DFT results

With r²SCAN+U+rVV10, we obtain for CoI₂ (P3̄m1) a calculated electronic band gap of a single layer of 2.00 eV, a calculated lowest spin-allowed direct gap of the isolated layer of 2.25 eV and a calculated energy gap of an isolated layer including spin–orbit effects of 1.68 eV.

Calculations on Cu hopping between interstitial positions in famatinite-type AsCu₃Se₄ (path: the easiest that leads in all three directions) with r²SCAN on a learned potential's paths yield a 3D migration barrier of 0.21 eV.

With r²SCAN+rVV10, we obtain for the (100) surface of Pb9O4Br10 (P4/n) (ending in Br over Br and Pb, from the bulk band edges) an electron affinity of 3.25 eV.

With r²SCAN, we obtain for the (001) surface of Y3ScIn12 (P4/mmm) (ending in ScIn over 2 In) a work function φ of 3.66 eV.

Calculations on the (10-11) surface of SnNbSe2 (P63/mmc) (ending in half a plane of Sn over Se) with r²SCAN yield a Δz of surface Sn (positive away from the slab center) of -0.61 angstrom.

With r²SCAN with HSE06 band edges, we obtain for substitutional Ti on the Ta site in O₄TaTb (C2/c) (remark: further charges may be stable) an emission FWHM at 300 K for electron capture in charge state 0 of 0.67 eV.

Calculations on a (010) slab of johachidolite (AlB₃CaO₇) (top layer CaO, then BO, from the bulk band edges) with r²SCAN yield an ionization potential (IP) of 5.80 eV.

Calculations on an Al interstitial defect in cubic O₃Sc₂ with r²SCAN with HSE06 band edges yield an emission FWHM at 300 K for hole capture in charge state 0 of 0.61 eV.

Calculations on C₄H₅LiO₂(401̄) (C2/c) (top layer H (out of H₂C), then HC (out of H₂C) and LiH₂C₂O) with r²SCAN+rVV10 yield a Δz of surface H (positive away from the slab center) of 0.08 angstrom.

With r²SCAN, we obtain for Bi₂Cu₂O₄Se₂Y(105) (I4/mmm) (top layer O, then Cu, O and Se) a surface energy per unit area of 0.53 J m-2.

Calculations on Te₈V₉ (P1) with r²SCAN yield an energy above the convex hull of 62 meV/atom, an atomisation energy per atom of 4.08 eV per atom, a density of 6.23 g cm⁻³ and a SOC-corrected formation energy of -0.527 eV per atom.

With r²SCAN with HSE06 band edges, we obtain for an As-on-N antisite in AsMg₂N₃ (Cmc2₁) (site multiplicity 8, Wyckoff letter b, coordinates 0.15, 0.19, 0.41) (remark: further charges may be stable) an unpaired electron number in the q = +4 state of 0.00, an unpaired electron number in the q = +3 state of 1, an unpaired electron number in the q = +1 state of 1, an unpaired electron number in the q = 0 state of 0.00 and an unpaired electron number in the q = -2 state of 0.00.